Calculated properties

Within N12, the strontium hexafluorogermanate (110) surface (Fm-3m) (8.9 Å film) is found to have a theoretical energy gap of 4.67 eV.
TaNbV2Ni12 (Fmm2) was studied in SCAN+rVV10, where its density of states N(E) averaged over approximately EF ± 0.4 eV equals 0.727 states/eV per atom.
A 2D slab of Tl2O2ClBr (Pmm2) (3 layers) was studied in r2SCAN+D3(BJ) (remark: doubtful), where its electron affinity χ equals 7.12 eV.
Within r2SCAN, Ba incorporated on the K sublattice (Ba_K) (site 2 of 3) in K3WO3F3 (R3) (1 in 12) is found to have a total magnetic moment per cell of 1 Bohr magnetons and a maximum site-projected spin moment of 0.139 Bohr magnetons.
Within MVS, a (001) film of Pt5Ni4 (about 8 Å thick ({210} on the underlying cubic axes)) is found to have a net magnetic moment μ of 0.64 μB/atom.
wurtzite-derived zinc antimony nitride was studied in HSE06, where its atomic volume equals 13.0 Å^3/atom.
Within HSE06, Nb8NiPt3 (C2/m) is found to have a theoretical energy gap of 0.00 eV.
Within PBEsol, the TlCdAsBr6 (11-20) surface (P312) (6.9 Å film) is found to have a valence band maximum below the vacuum level of 6.72 eV.
Hf2Pt2Se3Te5 (P1) was studied in HSE06, where its density of states N(E) averaged over approximately EF ± 0.4 eV equals 0.108 states/eV per atom.
Within HSE06, P incorporated on the Sn sublattice (P_Sn) in distrontium stannate (P42/ncm) (1 in 4) is found to have a substitution energy E_sub of 1.39 eV.
the In2AlAs3 (110) surface (Cmc21) (4.1 Å film) was studied in HSE06, where its electron affinity χ equals 3.19 eV.
Within HSE06, P incorporated on the Te sublattice (P_Te) in Hf5Te4 (I4/m) (1 in 12) is found to have a density of states N(E) averaged over approximately EF ± 0.4 eV of 0.460 states/eV per atom.
the rutile-type iridium(IV) oxide (101) surface (10.3 Å film) was studied in r2SCAN, where its density of states N(E) averaged over approximately EF ± 0.2 eV equals 0.509 states/eV per atom.
Within BLYP, the RuCu (11-20) surface (P-6m2) (7.8 Å film) (remark: doubtful: it includes the strain energy of another functional's geometry) is found to have a specific surface energy of 1.38 J/m^2.
Within r2SCAN, Mn incorporated on the Zr sublattice (Mn_Zr) in c-trizirconium tetranitride (I-43d) (1 in 12) (remark: doubtful: the moment doesn't fit the electron count, so bands are partly filled on this k-mesh) is found to have a theoretical widest band gap in the vicinity of the Fermi level of 0.238 eV and a theoretical energy separation between the highest filled and lowest empty states of 0.000 eV. In experiments on undoped Zr3N4 (cubic Th3P4 type, I-43d), the band gap is 1.6 eV (direct; spectroscopy combined with theory, soft X-ray spectroscopy).
CaLa2Pt2 (P4/mbm) was studied in r2SCAN, where its density of states N(E) averaged over approximately EF ± 0.2 eV equals 0.777 states/eV per atom.